Calculated properties

amorphous InGaZnO4 of low density (5.24 g/cm³), In atom (with a share of the trapped electrons; neighbours O at 2.16, 2.19, 2.35 and 2.44 Å; nearest metal In at 2.97 Å; 4.5 Å from the defect) at interstitial H (charge -1; as a hydroxyl; nearest metals Zn at 2.5 Å, In at 2.7 Å, Zn at 2.7 Å, Ga at 3.0 Å and Zn at 3.2 Å) by LAK ΔSCF on r2SCAN geometries (remark: not checked against measurements; a learned potential made the glass; metals trap two of the electrons, and in HSE06 such forms are almost never as stable as charge +1; includes a lasting rearrangement of the glass; without the cell's charged background, about 0.2 eV higher per unit of positive charge) → In 3d core-level shift (CLS) from the mean In binding energy in the pristine film -0.61 eV